NbAu2(10-10) (P6/mmm)/Sr3SiO5(101) (P4/ncc) contact by r2SCAN+rVV10 with HSE06 band edges (remark: this method failed a lab check: a barrier's change between two metals on one substrate) -> electron barrier 1.60 eV, hole barrier 4.01 eV
SrPd5(10-10) (P6/mmm)/KNdS2(10-14) (R-3m) interface by r2SCAN+rVV10 (remark: this method failed a lab check: work of separation) -> work of separation 1.28 J/m²
film of MoSi2 on AlP(001) by r2SCAN meta-GGA -> interface energy 1.98 J/m²
Ca(100) (Fm-3m)/Yb(100) (Fm-3m) interface by r2SCAN+rVV10 -> work of separation 1.28 J/m², shortest distance across 3.82 Å
CuTe(001) (Pmmn)/AlAs(110) (F-43m) interface by r2SCAN+rVV10 (remark: this method failed a lab check: work of separation) -> work of separation 0.244 J/m²
MoHfP (P-62m) by r2SCAN meta-GGA -> work of adhesion to Zn(0001) by r2SCAN 2.22 J/m²
Ca2Ta2O7(100) (Fd-3m) on a WO3(001) (P4/nmm) substrate by r2SCAN+rVV10 with HSE06 band edges -> valence offset (film less substrate) 1.21 eV, conduction offset (film less substrate) 3.26 eV
NaErS2(0001) (R-3m)/MoTe2(0001) (P63/mmc) interface by r2SCAN+rVV10 -> work of separation 0.263 J/m², shortest distance across 3.02 Å, interface dipole -0.565 eV
Au(100) (Fm-3m)/GeTe(100) (Fm-3m) contact by r2SCAN+rVV10 with HSE06 band edges (remark: this method failed a lab check: a barrier's change between two metals on one substrate) -> electron barrier 0.382 eV, hole barrier -0.100 eV
GaSb/In0.5625Al0.0625Ga0.375As, (001) orientation, at the in-plane lattice constant of GaSb by HSE06 + spin-orbit coupling -> electron barrier from the first layer into the second -0.768 eV, hole barrier from the first layer into the second 0.443 eV, computed first layer's gap 0.589 eV, computed second layer's gap 0.264 eV
Al0.5625Ga0.4375As0.625Sb0.375/AlAs, (001) orientation, at the in-plane lattice constant of AlAs0.8125Sb0.1875 by HSE06 + spin-orbit coupling -> electron barrier from the first layer into the second -0.346 eV, hole barrier from the first layer into the second 0.719 eV, computed first layer's gap 1.47 eV, computed second layer's gap 1.84 eV
stack of two V2PdSe6 monolayers by r2SCAN+rVV10 -> normal stiffness 70.1 GPa/nm, shear stiffness 24.3 GPa/nm, gap between the layers' outermost nuclei 2.40 Å
Dy(10-11) (P63/mmc)/AgAlSe2(101) (I-42d) interface by r2SCAN+rVV10 -> shortest distance across 2.69 Å, interface dipole -0.998 eV
Ta(110) on LaOCl(001) (matlockite structure) by r2SCAN+rVV10 with HSE06 band edges -> electron barrier 1.39 eV
Fm-3m Au(100) on Imma MgB7(010), fit 4 by r2SCAN+rVV10 -> shortest distance across 2.16 Å, interface dipole 1.43 eV
Fm-3m Mg2Sn(111) on P42/mnm TiO2(101) by r2SCAN+rVV10 with HSE06 band edges -> valence offset (film less substrate) 3.22 eV, conduction offset (film less substrate) -0.111 eV
Ru(0001) (P63/mmc)/Ba4As2O(110) (I4/mmm) interface by r2SCAN+rVV10 (remark: this method failed a lab check: work of separation) -> work of separation 1.40 J/m²
TmAu(110) (Pm-3m)/CaB2O4(001) (Pbcn) interface by r2SCAN+rVV10 -> shortest distance across 2.15 Å, interface dipole 1.66 eV
IrO2(100) (P42/mnm)/CdZnTe2(100) (P-4m2) [zincblende (110)] interface, fit 2 by r2SCAN+rVV10 -> shortest distance across 1.94 Å, interface dipole 1.04 eV
Fm-3m ZrN(100) on Fm-3m LaSb(100) by r2SCAN+rVV10 -> work of separation 1.33 J/m², shortest distance across 2.83 Å, contact potential -1.70 eV
PdHg(101) (P4/mmm)/Cu2CdGeSe4(001) (I-42m) interface by r2SCAN+rVV10 (remark: this method failed a lab check: work of separation) -> work of separation 0.827 J/m²
SnO(001) (P4/nmm) on a Bi2GeTe4(0001) (R-3m) substrate by r2SCAN+rVV10 with HSE06 band edges -> valence offset (film less substrate) 0.516 eV, conduction offset (film less substrate) 0.415 eV
Rh(111) on HfO2(−111) (baddeleyite structure) by r2SCAN+rVV10 with HSE06 band edges -> electron barrier 2.35 eV
CrI3(0001) (R-3)/ZrSiO4(100) (I41/amd) interface by r2SCAN+rVV10 -> work of separation 0.275 J/m², shortest distance across 3.23 Å, interface dipole -0.0156 eV